Mg4Li3NaSb4O16 (space group I-42d)
functional: r²SCAN
volume: 11.5 Å³ per atom